Calculated properties

Calculations on KMgAlF6 (F-43m) with G0W0@r2SCAN yield a calculated difference between the direct and fundamental G0W0 band gaps without excitonic effects of 0.00 eV.
With GW (G0W0@r2SCAN), we obtain for Ba2ZnAs2 (No. 72) a calculated band gap Eg of 1.40 eV.
Calculations on GeNb3S6 (No. 193) with HSE06 yield a calculated band gap Eg of 0.00 eV.
Calculations on SiO2 (No. 44) with PBE yield a ρ of 1.45 g/cm^3, a decomposition energy (negative if stable) of 54 meV/atom and a cohesive energy (E_coh) of 6.33 eV atom⁻¹. When SiO2 (phase not stated) is measured, the density is 2.66 g/cm³ (298 K) and the cohesive energy is 445.8 kcal/mol, or 6.444 eV per atom (atomization enthalpy of polymeric solid).
Calculations on LuIr2B (No. 180) with PBE yield a net magnetic moment μ of 0.00 μB per atom.
With r2SCAN+rVV10, we obtain for LiOH·2H2O (Cm) a ρ of 1.55 g/cm^3 and a cohesive energy (E_coh) of 3.67 eV atom⁻¹.
Calculations on Li3MnAgAs2 (No. 24) with a study of an altermagnet's splitting in HSE06 (with r2SCAN's k-mesh correction) (remark: from a coarse k-mesh) yield an average altermagnetic splitting ⟨ΔE⟩ from HSE06 of 0.044 eV.
With r2SCAN, we obtain for VCuB (Pnma) (no spin) an elastic shear modulus of 144 GPa and a modulus of elasticity of 361 GPa.
With HSEsol, we obtain for KAgSe (No. 129) a calculated band gap Eg of 1.30 eV.
With r2SCAN, we obtain for PdZrS2 (P3m1) a ρ of 5.57 g/cm^3, a decomposition energy (negative if stable) of 91 meV/atom and a cohesive energy (E_coh) of 5.19 eV atom⁻¹.
With r2SCAN+U, we obtain for Cs3NiO2(O2)2 (No. 12) a cell volume per atom of 23.2 Å³/atom.
Calculations on BaLaNbVO6 (No. 49) with r2SCAN yield a maximum local magnetic moment of 1.82 μ_B, a saturation magnetization of 0.00 T and a FM stabilisation energy against the most favourable competing order of -113 meV per magnetic atom.
With r2SCAN, we obtain for VPS (No. 31) a maximum local magnetic moment of 1.75 μ_B, a saturation magnetization of 0.00 T, an unsigned degree of spin polarisation at EF of 0.0 % and a FM stabilisation energy against the most favourable competing order of -4 meV per magnetic atom.
Calculations on Ra2BiCoO6 (No. 8) with r2SCAN+U yield a ρ of 8.66 g/cm^3, a decomposition energy (negative if stable) of 36 meV/atom and a Fermi-level density of states of 0.10 per eV per atom.
Calculations on Cu3SeS5 (No. 8) (anion: S) with r2SCAN+rVV10 yield a reaction energy for hydrolysis to H2S of 0.38 eV per H₂O.
With r2SCAN, we obtain for CsMgAs (No. 129) a ρ of 4.13 g/cm^3, a decomposition energy (negative if stable) of -137 meV/atom and a cohesive energy (E_coh) of 2.59 eV atom⁻¹.
Calculations on ilmenite-type ZnSiO3 (R-3) with GW (G0W0@r2SCAN) yield a calculated band gap Eg of 6.90 eV.
Calculations on MgFe2F6 (P-1) with r2SCAN+U yield a maximum local magnetic moment of 3.47 μ_B, a saturation magnetization of 0.44 T and a FM stabilisation energy against the most favourable competing order of -9 meV per magnetic atom.
Calculations on BaHfSe3 (No. 194) with r2SCAN+rVV10 yield a ρ of 6.55 g/cm^3, a cohesive energy (E_coh) of 5.29 eV atom⁻¹ and a Fermi-level density of states of 0.016 per eV per atom.
With r2SCAN+U+rVV10, we obtain for CsCoFeO4 (No. 82) a calculated smallest direct band-gap energy Eg,dir of 1.79 eV.
Calculations on VMn2B2C (No. 65) with PBE yield a ΔHf of -0.48 eV atom⁻¹.
With r2SCAN, we obtain for Sn2IF3 (No. 63) a ΔHf of -1.95 eV atom⁻¹.
With r2SCAN+U, we obtain for MnV2O7 (No. 14) (element: Li) an average binding energy Eb of Li in the voids of the host lattice of 3.51 eV atom⁻¹, an average Li intercalation voltage of 3.51 V, a volumetric strain ΔV/V0 due to filling with Li of 11.3 %, a moles of Li atoms taken up per mole of host formula units of 2 and an energy above competing phases after full Li insertion of 46 meV/atom.
Calculations on Na2C2 (P63/mmc) with r2SCAN yield a ΔHf of 0.22 eV atom⁻¹. In the lab, Na2C2 (I41/acd) shows a formation enthalpy of 17.16 kJ/mol (298 K).
Calculations on CsCa(NO2)3 (No. 146) with HSE06 yield a net magnetic moment μ of 0.00 μB per atom.
Calculations on irarsite (IrAsS) (No. 198) with r2SCAN+rVV10 yield a ρ of 10.22 g/cm^3, a decomposition energy (negative if stable) of 6 meV/atom and a cohesive energy (E_coh) of 5.29 eV atom⁻¹. When IrAsS (pyrite type, Pa-3) is measured, the density is 10.23 g/cm³ (298 K, X-ray density).
Calculations on Na2Ti3O7 (P21/m) with r2SCAN+rVV10 yield a ΔHf of -3.06 eV atom⁻¹. In the lab, it shows a formation enthalpy of -3481.9 kJ/mol (monoclinic, 298 K).
With PBE, we obtain for CePt2Al2 (No. 129) a cell volume per atom of 19.1 Å³/atom.
With r2SCAN, we obtain for NaBO2 (No. 167) (metal: Na) a reductive stability limit versus sodium metal of 0.39 V, a first-step Na uptake capacity of 233 mAh/g, an oxidative stability limit versus sodium of 3.02 V and a first-step Na extraction capacity of 204 mAh/g.
Calculations on CrF2 (C2/m) with r2SCAN+U yield a ΔHf of -2.63 eV atom⁻¹. Experiment gives CrF2 (P21/c) a formation enthalpy of -779.9 kJ/mol (298 K).
With r2SCAN, we obtain for AgAuS (No. 67) a ρ of 7.43 g/cm^3, a decomposition energy (negative if stable) of 13 meV/atom and a cohesive energy (E_coh) of 3.18 eV atom⁻¹. Measurements on AgAuS (petrovskaite) find a density of 9.44 g/cm³ (X-ray density).
Calculations on K2CrSe2 (No. 36) with PBE yield a maximum local magnetic moment of 3.40 μ_B, a saturation magnetization of 0.00 T and a FM stabilisation energy against the most favourable competing order of -3.3 meV per magnetic atom.